Calculated properties

When the gas-phase dissociation Pd(OH)(dmap)⁻ → Pd(OH) + dmap⁻ (dmap: 1-dimethylamino-2-propoxo) is calculated with ωB97M-V//ωB97X-D3(BJ) (remark: not checked against measurements), the dissociation energy at 0 K is 2.73 eV.
When the gas-phase dissociation GaH2(hmds)⁺ → GaH2⁺ + hmds (hmds: bis(trimethylsilyl)amido) is calculated with ωB97M-V//ωB97X-D3(BJ) (remark: not checked against measurements), the dissociation energy at 0 K is 3.08 eV.